First-principles data

We ran r2SCAN+rVV10 on a substrate-free HfO2 film with a thickness of 5 cation layers, cut parallel to the (011) plane of the polar Pca21 crystal (polar axis c, bare) (remark: not checked against measurements) and found that its average cation Bader charge in cation layer 1 (counted from the positive polar surface) is 2.57 e, its average cation Bader charge in cation layer 2 (counted from the positive polar surface) is 2.66 e, its average cation Bader charge in cation layer 3 (counted from the positive polar surface) is 2.64 e, its average cation Bader charge in cation layer 4 (counted from the positive polar surface) is 2.65 e and its average cation Bader charge in cation layer 5 (counted from the positive polar surface) is 2.61 e.
We ran r2SCAN+rVV10 on a substrate-free Hf0.5Zr0.5O2 film with a thickness of 12 cation layers, cut parallel to the (101) plane of the polar Pca21 crystal (polar axis c, Hf and Zr in alternate planes, with 1 × (F⁻ added on the positive face and O replaced by F on the negative face) per 37 Å² cell) (remark: not checked against measurements) and found that its average cation Bader charge in cation layer 1 (counted from the positive polar surface) is 2.62 e, its average cation Bader charge in cation layer 2 (counted from the positive polar surface) is 2.66 e, its average cation Bader charge in cation layer 3 (counted from the positive polar surface) is 2.67 e, its average cation Bader charge in cation layer 4 (counted from the positive polar surface) is 2.67 e, its average cation Bader charge in cation layer 5 (counted from the positive polar surface) is 2.67 e and its average cation Bader charge in cation layer 6 (counted from the positive polar surface) is 2.67 e.